Task: estimate the transition-state theory with Eckart tunneling on PBE0-D3(BJ)//ωB97X-D3(BJ) result for the gas-phase formation of SiBr$_{3}$OCHO and HBr from SiBr$_{4}$ and HCOOH by protonolysis (remark: the same calculation in ωB97M-V missed its lab check on rates; part of the path wasn't followed, so the barrier may be higher).
Answer: log10 k at 100 °C (high-pressure limit, k in cm³ molecule⁻¹ s⁻¹) -24.6, log10 k at 200 °C (high-pressure limit, k in cm³ molecule⁻¹ s⁻¹) -22.5, log10 k at 300 °C (high-pressure limit, k in cm³ molecule⁻¹ s⁻¹) -21.1 and log10 k at 400 °C (high-pressure limit, k in cm³ molecule⁻¹ s⁻¹) -20.1

Q: What does HSE06-D3(BJ)//r2SCAN+rVV10 with a ωB97M-V cluster correction give for the reaction H(g) + CH3* → CH4(g) (abstraction by a radical) at a surface Si atom on otherwise H-passivated 4H-SiC(0001) (adjacent Si-H group, surface supercell of 0.98 nm²) (remark: not checked against measurements)?
A: The pre-reaction adsorption energy, negative when bound is 0.01 eV, the ΔE$_{rxn}$ from the separated reactants to the separated products is -0.63 eV, the pre-desorption reaction energy, from separated reactants to adsorbed products is -0.75 eV and the E$_{des}$ of the gaseous product is 0.12 eV.

Task: estimate the r2SCAN+rVV10 result for the reaction Si-O + H2S → Si-SH + H-O of one molecule with one Si-O bond in amorphous SiO2 (at one 1.64 Å bond picked for a low product, with the attacked Si bonded to 4 O, and the leaving O to 2 Si at an angle of 128° to the bond, before the molecule comes) (remark: a learned potential made the glass).
Answer: q$_{Bader}$(attacked Si) 3.25 e and Bader charge of the leaving oxygen -1.62 e

Task: estimate the r2SCAN+rVV10 result for the reaction O-H* + HfCl4 → O-HfCl3* + HCl on hydroxylated m-ZrO$_{2}$($\bar{1}$11) with 4.5 bridging OH/nm² (A = 1.33 nm² per cell) (remark: this method missed its lab check on barriers; a higher saddle may lie on the way; an unconfirmed saddle; the saddle covers only part of the step; the saddle may be that of another motion).
Answer: apparent barrier (transition state vs. separated reactants) -2.36 eV

Q: What does r²SCAN give for carbon at the Σ3 (111)[1$\bar{1}$0] symmetric tilt grain boundary in fcc iridium (Γ = 1/0.77 atoms/nm²) (remark: only its sign was checked against measurements)?
A: The Δ(2γ_int) per solute atom in the Rice-Wang model, solute at its most stable site on either fracture surface (negative = embrittling) is -2.38 eV and the areal change in separation energy caused by the solute, for the most favorable site on either fracture surface is -0.50 J/m².

Task: estimate the B2GP-PLYP-D3(BJ)//ωB97X-D3(BJ) result for the gas-phase dissociation AlMe3(OH2) → AlMe3 + H2O (remark: not checked against measurements).
Answer: bond strength (BDE, 0 K) 0.64 eV

Task: estimate the r2SCAN+rVV10 result for wurtzite GaN co-doped with Li (8.33% of cation sites) and Nb (8.33% of cation sites) (0 GPa, one Ga$_{40}$Li$_{4}$Nb$_{4}$N$_{48}$ quasirandom supercell, spatially uniform +P to −P switching through P6_3/mmc).
Answer: V/N$_{cation}$ at the transition state 22.47 Å3, c/a ratio at the transition state 1.406 and calculated band gap E$_{g}$ (at the transition state) 1.0 eV

Q: What does r²SCAN give for interstitial O at the coincidence interface of Si-terminated NiSi2(111) with Ti-terminated TiN(111) (one solute per 0.88 nm² of interface, lattice-matched at 7:12 surface cells with a 10.9° twist, mismatch strain of -2.8% and -2.8% taken up by TiN) (remark: this method missed its lab check; an idealized interface, with no sites tried inside the TiN; the conductor would break within itself first)?
A: The Rice-Wang strengthening energy per solute atom (positive = strengthening, negative = embrittling), solute remaining on the TiN surface is -2.49 eV and the solute effect on work of separation, ΔW$_{sep}$ per unit area, solute on the TiN cleavage surface is -0.45 J/m².